Q: What does DFT-HSE06 give for F on O's site next to Ti on Ga's site in β-Ga2O3 (C2/m) (charge +1, spin 1/2, on the O site with 3 Ga at a mean 1.91 Å and the Ga site with 6 O at a mean 2.00 Å, about C1 symmetry, nucleus: Ga with 5 O at 1.91 to 2.00 Å, 3.25 Å from the atom with the most spin)?
A: The nuclear quadrupole coupling constant (NQCC) of gallium-69 is 29.3 MHz, the asymmetry of the EFG tensor is 0.06, the net spin within the atom's Voronoi cell is 0.002 electrons, the s-projected spin magnetization within the atom's PAW sphere is 0.002 electrons and the local p-channel spin population (PAW-sphere projection) is 0.001 electrons.

Q: What does r2SCAN on HSE06 geometries give for a defect pair of a scandium-on-hafnium substitution and an interstitial hydrogen atom in HfO2 (Pca21) (charge -1, spin 1/2, about C1 symmetry, nucleus: H with 1 O at 1.03 Å, 2 Hf at 2.32 to 2.57 Å and 1 Sc at 2.39 Å, part of the defect and with the most spin) (remark: this charge is never the stable one; the electron may be partly the host's own)?
A: The isotropic ¹H HFCC a_iso is 31.3 MHz, the electron–nuclear dipolar coupling A_dip of ¹H (A∥ = A_iso + 2A_dip) is 21.7 MHz and the net spin within the atom's Voronoi cell is 0.249 electrons.

Q: What does DFT-HSE06 give for Al on Si's site next to a vacancy of N in beta-Si3N4 (P63/m) (on the N site with 3 Si neighbours at a mean 1.73 Å, net spin 0 μB at charge 0 and 1 μB at charge -1) (remark: such values missed their lab check)?
A: The PL FWHM (0 K, electron capture, initial charge 0) is 0.56 eV and the PL FWHM (0 K, hole capture, initial charge -1) is 0.55 eV.

Q: What does LAK with a full core hole on r2SCAN geometries give for an O atom (neighbours In at 2.02 Å (which has 4 O), In at 2.12 Å (6 O), In at 2.18 Å (6 O)) in a-In-Zn-O (cation ratio In:Zn = 5:1) (defect-free, quenched sample 1, 1 eV broadening, energy scale calibrated to ZnO's measured peak) (remark: such values missed their lab check; a learned potential made the glass)?
A: The O K-edge absorption onset at a cross section of 0.25 Mb is 531.05 eV, the E_centroid (O K-edge XAS, 528–548 eV) is 538.23 eV, the position of the 1st of 2 absorption peaks at the O K edge is 532.8 eV and the O K-edge absorption peak energy (2nd of 2 peaks) is 538.1 eV.

Q: What does ωB97M-V//r2SCAN+rVV10 give for the reaction Si(hfac)3* + Hhfac(g) → Si(hfac)4* + H* (on O) at a top Si atom (originally bonded to 4 O) on a-SiO2, 1.4 free OH per square nanometre (1.45 nm² cell) (remark: not checked against measurements; a state is an ion pair, not a neutral adsorbed molecule; a state may be metastable; another Si also takes a fifth neighbour, which the equation doesn't show; crowded by its periodic images; one patch of a glass that a learned potential made; the site is in a strained three-membered ring; the surface is metastable, as it has a lower form)?
A: The reaction energy of the ligand uptake step is -0.04 eV.

Q: What does r2SCAN+rVV10 give for wurtzite ZnS alloyed with Mg at 50% of the cation sites (stress-free, one quasi-random Zn24Mg24S48 cell)?
A: The volume per cation site is 41.81 Å3, the c/a is 1.625 and the mean wurtzite internal parameter u is 0.3768.

Task: estimate the PBEsol ΔSCF on HSE06 geometries result for an O atom (bonded to 2 Si at 1.60 to 1.62 Å with an angle of 163°; 2.7 Å from the defect's centre; 3.8 Å into the amorphous SiO2 from the interface) at a Si dangling bond (backed by three O) with added CH3 (charge 0; 2.8 Å into the amorphous SiO2 from the interface) in a stack of SiO2/Si(001) stack (remark: atoms' shifts narrowly missed their lab check; one small model of the interface).
Answer: change in the same atom's O 1s binding energy on introducing the defect -0.20 eV, O 1s chemical shift due to initial-state effects, relative to the same atom in the defect-free system -0.18 eV and final-state relaxation contribution to the O 1s BE shift vs. the same atom with no defect -0.02 eV

Task: estimate the r2SCAN ΔSCF on r2SCAN+rVV10 geometries result for an N atom (bonded to 2 C and Hf; one of 2 alike) of intact adsorbed HfCp(NMe2)3 on hydroxylated anatase TiO2(001), with 4.7 terminal OH per nm² (coverage 0.78 per nm²) (remark: not checked against measurements; the real surface's full reconstruction is left out; at best metastable, as a reacted form is lower).
Answer: N 1s core-level shift (CLS) vs. N bonded to 2 C and Hf in gas-phase CpHf(NMe2)3, averaged over 3 such atoms 0.07 eV, initial-state term of the N 1s BE shift, ref. N bonded to 2 C and Hf in gaseous HfCp(NMe2)3 (average of 3 such atoms) 1.13 eV and screening part of the nitrogen 1s chemical shift, ref. N bound to 2 C and Hf in gaseous (C5H5)Hf(NMe2)3, averaged over 3 such atoms -1.06 eV

Task: estimate the DFT-r2SCAN result for interstitial H in ZnTe (F-43m) (net spin 0 μB at charge +1 and 1 μB at charge 0) (remark: one charge is never the lowest (negative U); such energies were too low in their lab check).
Answer: Franck-Condon photoionization energy for electron release from charge 0 1.20 eV and Eem for hole capture at q = 0 (vertical, if radiative) 0.60 eV

Task: estimate the HSE06 on r2SCAN geometries result for an O atom (bonded to 1 In and 2 Ga; 1.53 Å from the defect) at an O vacancy with one H 4.4 Å away (charge +1; as H on metal; the missing O was bonded to 1 In and 2 Ga; the metals nearest to the vacant site are Ga at 2.1 Å, Ga at 2.5 Å, In at 2.7 Å, In at 3.1 Å and Ga at 3.2 Å) in a-In-Ga-O (cation ratio In:Ga = 2:1) (remark: such values missed their lab check; a learned potential made the glass; the sign means little, as η is near 1).
Answer: ¹⁷O C_Q -5.18 MHz

Q: What does DD-PBE0 on HSE06 geometries give for an osmium-on-titanium substitution in tetragonal SrTiO3 (I4/mcm) (charge -1, spin 1/2, about C4h symmetry, nucleus: O with 2 Ti at 1.92 to 1.99 Å and 2 Sr at 2.66 to 2.71 Å, 4.4 Å from the atom with the most spin, mean of 8 alike) (remark: some of the distortion may be the host's own)?
A: The isotropic hyperfine parameter a for ¹⁷O is -0.29 MHz, the ¹⁷O anisotropic hfi parameter (A∥ − a)/2 is -0.20 MHz, the ¹⁷O quadrupole coupling constant is -0.99 MHz and the net spin within the atom's Voronoi cell is 0.000 electrons.

Q: What does RPBE give for a Mg adatom on Fe(100)?
A: The shortest distance to an Fe atom at the transition state of the lowest-barrier hop is 2.58 Å, the zTS − z_top(clean) for the lowest-barrier hop is 1.84 Å, the q_Bader at the saddle point of the easiest hop is 0.86 e and the absolute Hirshfeld spin moment of the adatom at the saddle point of the easiest hop is 0.11 Bohr magnetons.